the reaction MoO2Br2* + Si* → MoO2Br* + SiBr* on Si-terminated tetragonal MoSi2(112) precovered with 16.9 Si per nm², 1.24 nm² cell by RPBE//rev-vdW-DF2 (remark: the layer has a lower arrangement that the search missed; the surface itself rearranges; the clean surface was searched harder than the layer) => coverage-induced shift of the transition-state energy from its clean-surface value, both relative to the gas phase 0.04 eV
the reaction RhCl(CO)* → RhCl* + CO* on Si-terminated MnP-type RhSi(011) (axes b < a < c) precovered with 15.2 Si per nm², 1.58 nm² cell by r2SCAN+rVV10//rev-vdW-DF2 (remark: the same calculation in rev-vdW-DF2 missed its lab check on clean surfaces' barriers; the barrier may be too high, as the path starts above the reactants' lowest state; the clean surface was searched harder than the layer; the clean surface's value is doubtful) => coverage-induced shift of the transition-state energy from its clean-surface value, both relative to the gas phase -0.18 eV
ALD surface step MoO2Br2* + B* → MoO2Br* + BBr* on Mo(110) with 23.2 nm⁻² of preadsorbed B, periodic surface cell of 1.12 square nanometres by RPBE//rev-vdW-DF2 => coverage-induced shift of the transition-state energy from its clean-surface value, both relative to the gas phase 1.81 eV
reaction CoCp(CO)2* → Co(cyclo[CCHCHCHCH])(CO)2* + H* on Si-terminated CoSi2(111) precovered with 6.1 I per nm², periodic surface cell of 1.49 square nanometres by rev-vdW-DF2 (remark: this method missed its lab check on clean surfaces' barriers; the layer rearranges into a higher form than its reference, and a lower one may exist; the search may have missed a lower arrangement of the layer; it binds differently on the clean surface) => coverage-induced shift of the transition-state energy from its clean-surface value, both relative to the gas phase 1.93 eV
reaction Ir(MeCp)(cod)* → Ir(cod)* + (MeCp)* on Ir(111) precovered with 7.4 O per nm², 1.61 nm² cell, cod: 1,5-cyclooctadiene by r2SCAN+rVV10//rev-vdW-DF2 (remark: the same calculation in rev-vdW-DF2 missed its lab check on clean surfaces' barriers; DFT didn't follow the whole path; it binds differently on the clean surface; the clean surface's value is doubtful) => coverage-induced shift of the transition-state energy from its clean-surface value, both relative to the gas phase 0.71 eV
Al(CH3)3(a) → Al(CH3)2(a) + CH3(a) on Al-terminated Al3Ta(110) with 8.6 adsorbed CH3O per nm², periodic surface cell of 1.4 square nanometres by RPBE//rev-vdW-DF2 (remark: the layer has a lower arrangement that the search missed; the saddle has no imaginary mode on a rigid slab; the surface itself rearranges; the layer rearranges into a higher form than its reference, and a lower one may exist; the clean surface was searched harder than the layer; getting through the layer probably has a higher barrier; it binds differently on the clean surface; the clean surface's value is doubtful) => coverage-induced shift of the transition-state energy from its clean-surface value, both relative to the gas phase 3.89 eV
reaction Rh(EtCp)(chd)* → Rh(cyclo[C(CHCH3)CHCHCHCH])(chd)* + H* on Rh(211) precovered with 1.1 (EtCp) per nm², 1.78 nm² cell, chd: 1,3-cyclohexadiene by RPBE//rev-vdW-DF2 (remark: DFT didn't follow the whole path; it binds differently on the clean surface) => coverage-induced shift of the transition-state energy from its clean-surface value, both relative to the gas phase 0.47 eV
elementary step SiH3N(CH3)2* → SiH2N(CH3)2* + H* on the Si termination of TaSi2(10-12) at 6.5 nm⁻² I precoverage, periodic surface cell of 1.53 square nanometres by r2SCAN+rVV10//rev-vdW-DF2 (remark: the same calculation in rev-vdW-DF2 missed its lab check on clean surfaces' barriers; the surface itself rearranges; the search may have missed a lower arrangement of the layer; it binds differently on the clean surface) => coverage-induced shift of the transition-state energy from its clean-surface value, both relative to the gas phase 3.20 eV